DFT results

Formula	Space group	Theory	Static index of refraction (electronic only)	Optical dielectric constant	Real refractive index (589 nm)	Long-wavelength birefringence	Optical birefringence at 589 nm	Threshold energy for direct absorption of 1 per micrometer [eV]
MgCdO2	Pmmn	r2SCAN shifted to the HSE06 gap	1.99	3.94	2.05	0.074	0.087	3.37